Calculated properties

formula, symmetry, method, result
Cs2LiGeCl5, Cmc21, DFT-HSE06, calculated minimum direct band gap 4.17 eV; calculated Eg (with SOC) 3.79 eV
Ba10N5ClF4, R-3m, DFT-r2SCAN, electron density-of-states effective mass 1.4 m₀; Nc at room temperature 4.3e+19 cm^-3; energy separation between the two lowest conduction bands 0.07 eV; hole effective mass 5.2 m₀; hole DOS effective mass 7.6 m₀; effective density of states in the valence band at room temperature 5.2e+20 cm^-3
CaAgF3, Cmmm, r2SCAN + spin-orbit coupling, r2SCAN gap with SOC 2.07 eV
ZrNi2Ge3, I4/mmm, DFT-r2SCAN, imaginary dielectric function ε2 (interband only) at 3 eV 18; imaginary dielectric function ε2 (interband only) at 5 eV 12
YAu6Ga2, C2/m, DFT-r2SCAN, CIE L* 85; color coordinate a* 0.00; b* coordinate in CIELAB colour space 5; chroma (C*ab) 5
Hf5SnSb2, I4/mcm, DFT-r2SCAN, 5d orbital population per Hf atom (occupied states) 3.2; occupied Hf 5d band centre relative to EF -2.14 eV; 5s orbital population per Sn atom (occupied states) 1.2; occupied Sn 5s band centre relative to EF -8.74 eV; 5p orbital population per Sn atom (occupied states) 3.0; occupied Sn 5p band centre relative to EF -3.82 eV
KSrBi, Pnma, DFT-HSE06, calculated minimum direct band gap 1.27 eV; calculated Eg (with SOC) 0.91 eV; calculated minimum direct band gap with spin-orbit coupling 0.91 eV
Ti5O8, P1, r2SCAN+U, me* 16.00 m₀